{"compound": "In2GaNAs2", "space_group": "P3m1", "method": "rev-vdW-DF2", "formation energy per atom [eV/atom]": -0.1}
{"compound": "YRhH6", "space_group": "R-3m", "method": "HSE06", "calculated min. direct gap [eV]": 2.959, "m_h* (harmonic average over directions) [m0]": 0.255}
{"compound": "InBSb2", "space_group": "P-4m2", "system": "+2% uniaxial strain along [100]", "method": "r2SCAN", "remark": "without LO-TO splitting", "ω_max(Γ) [cm⁻¹]": 492}
{"compound": "Cu2Ga2Se3Te", "space_group": "C2", "method": "HSE06", "remark": "without LO-TO splitting", "ω_max(Γ) [cm⁻¹]": 242}
{"compound": "gallium monosulfide (GaS)", "space_group": "Pnnm", "system": "uniaxial strain ε = -1% along [100]", "method": "r2SCAN", "remark": "without LO-TO splitting", "ω_max(Γ) [cm⁻¹]": 400, "experiment": "unstrained GaS (β, P63/mmc): highest zone-centre phonon 360.6 cm⁻¹ (single crystal, 298 K, A1g, highest Raman-active mode, Raman scattering)"}
{"compound": "CdZnSn2As4", "space_group": "I-4", "system": "at 4.5 gigapascals", "method": "r2SCAN", "change in cell volume [%]": -6.375}
{"compound": "In2Ga2AsP2Sb", "space_group": "P2", "system": "-1% (100) biaxial strain", "method": "PBEsol", "remark": "without LO-TO splitting", "ω_max(Γ) [cm⁻¹]": 315}
{"compound": "NbCuRhAl", "space_group": "P4mm", "method": "LDA", "density of states N(E) averaged over approximately E_F ± 0.2 eV [states/eV per atom]": 0.636, "⟨v_F⟩ [10⁵ m/s]": 3.938}
{"compound": "ZnZr2Ti", "space_group": "P4/mmm", "method": "PET-MAD-S 1.6 (machine-learned potential)", "formation energy per atom [eV/atom]": -0.1}
{"compound": "Mg3Hg2ZnS6", "space_group": "P3m1", "system": "on the lattice of Cd3Hg2ZnS6", "method": "PBEsol", "calculated E_g [eV]": 0.6}
{"compound": "ScZnAlO4", "space_group": "R3m", "system": "uniaxial strain ε = +1.2% along [0001]", "method": "rVV10", "average volume per atom [Å3/atom]": 11}
{"compound": "MoZnInF6", "space_group": "P312", "method": "PET-OMat-S (machine-learned potential)", "lowest ω_opt(Γ) (< 0 if imaginary) [cm⁻¹]": 48.84}
{"compound": "Sr2Mg2SiGe", "space_group": "P4mm", "method": "TM", "formation energy per atom [eV/atom]": -0.5}
{"compound": "AlRhF6", "space_group": "R-3", "method": "AM05", "average volume per atom [Å3/atom]": 11}
{"compound": "Ca2RuIrGaSi", "space_group": "Pmm2", "method": "HSE06", "density of states N(E) averaged over approximately E_F ± 0.2 eV [states/eV per atom]": 0.177, "modulus of rigidity (Hill average) [GPa]": 48.11, "modulus of elasticity (Hill average) [GPa]": 115.7, "polycrystalline Poisson's ratio ν (Hill average)": 0.202, "longitudinal wave speed c_L in a polycrystal [km s⁻¹]": 4.538, "transverse wave speed c_T in a polycrystalline solid [km s⁻¹]": 2.773}
{"compound": "K4SeSO6", "space_group": "P3m1", "system": "-3% (0001) biaxial strain", "method": "MS0", "calculated min. direct gap [eV]": 5.046}
{"compound": "ytterbium oxide chloride (YbOCl)", "space_group": "R-3m", "method": "rVV10", "remark": "doubtful: two programs disagree under rVV10", "lowest ω_opt(Γ) (< 0 if imaginary) [cm⁻¹]": 70.82}
{"compound": "MgLa2SiO6", "space_group": "R-3", "method": "r²SCAN50+SOC", "calculated min. direct gap [eV]": 8.845}
{"compound": "LaPdIrGe2", "space_group": "I-4m2", "method": "r2SCAN", "average volume per atom [Å3/atom]": 19}
{"compound": "MgCd4S3Te2", "space_group": "R3m", "method": "r2SCAN", "remark": "without LO-TO splitting", "ω_max(Γ) [cm⁻¹]": 298}
{"compound": "rocksalt aluminum monophosphide", "method": "r²SCAN+D3(BJ)", "density of states N(E) averaged over approximately E_F ± 0.2 eV [states/eV per atom]": 0.279, "⟨v_F⟩ [10⁵ m/s]": 6.471, "energy relative to zinc blende [meV atom⁻¹]": 333.6}
{"compound": "Ti2RuAl3", "space_group": "P3m1", "method": "HSE06", "density of states N(E) averaged over approximately E_F ± 0.2 eV [states/eV per atom]": 0.513}
{"compound": "RbBeCl3", "space_group": "Cmc21", "system": "uniaxial strain ε = +0.8% along [001]", "method": "PBEsol", "ε(0)": 6}
{"compound": "GdYO2F2", "space_group": "C2/m", "method": "PBEsol", "modulus of rigidity (Hill average) [GPa]": 64.47, "modulus of elasticity (Hill average) [GPa]": 167.7, "ω_max(Γ) of the simulation cell [cm⁻¹]": 553.2, "largest single-site spin moment (m_max) [Bohr magnetons]": 6.859, "ΔH_mix relative to GdOF (R-3m) and YOF (R-3m) [meV atom⁻¹]": 1.487, "polycrystalline Poisson's ratio ν (Hill average)": 0.301}
{"compound": "sellaite (magnesium difluoride)", "system": "[001], [110] shear strain component = +1.5%", "method": "PBEsol", "ΔE vs. the undeformed cell [meV atom⁻¹]": 0.407, "stress in shear [GPa]": 0.795}
{"compound": "Ti2Rh4SiGe", "space_group": "Cmmm", "system": "-0.75% (001) biaxial strain", "method": "PBEsol", "lowest ω_opt(Γ) (< 0 if imaginary) [cm⁻¹]": 27.60}
{"compound": "NaCdP", "space_group": "P-6m2", "method": "PET-OMat-S (machine-learned potential)", "modulus of rigidity (Hill average) [GPa]": 10.19, "modulus of elasticity (Hill average) [GPa]": 27.67, "elastic stiffness c11 [GPa]": 97.59, "elastic stiffness c12 [GPa]": 65.64, "elastic stiffness c13 [GPa]": -5.40, "elastic stiffness c33 [GPa]": 43.34}
{"compound": "Hf2Nb2NiPd", "space_group": "P4mm", "method": "LDA", "density of states N(E) averaged over approximately E_F ± 0.4 eV [states/eV per atom]": 0.804}
{"compound": "VZnAl2", "space_group": "I-4m2", "method": "PBEsol", "remark": "without LO-TO splitting", "ω_max(Γ) [cm⁻¹]": 368}
{"compound": "CoCuAl2", "space_group": "Cmme", "system": "at the lattice parameters of IrCuAl2", "method": "r2SCAN", "mean nearest-neighbour distance [Å]": 2.544, "⟨d_NN⟩ (Co site, 14-fold coordination) [Å]": 2.757}
{"compound": "CdHgZnTe3", "space_group": "Imm2", "method": "PET-OMAD-S (machine-learned potential)", "bulk elastic modulus [GPa]": 43}
{"compound": "CaAu2In", "space_group": "P4/mmm", "method": "PBEsol", "remark": "without LO-TO splitting", "ω_max(Γ) [cm⁻¹]": 201}